[DFT (PBEsol)] Ca2 Cu4 Ge3 Zn1 in #115, neutral Zn on the Ca site (Zn(Ca)), vs. pure elements, 30 atoms/cell: energy of formation = 3.07 eV
[DFT (PBEsol)] Al4 Ca1 Ir1 Si2 in #123, neutral Si on the Al site (Si(Al)), vs. pure elements, 32 atoms/cell: energy of formation = 0.50 eV
[HSE06 hybrid DFT] Al1 In3 N4 in #31, neutral N vacancy (V(N)) (site 2 of 4), vs. pure elements, 32 atoms/cell (remark: doubtful: it includes the strain energy of another functional's geometry): energy of formation = 2.67 eV
[DFT-LDA] MgHfTi2C in P4/mmm, neutral Hf vacancy, 30-atom cell, from the pure elements (remark: doubtful: it includes the strain energy of another functional's geometry): energy of formation = 4.07 eV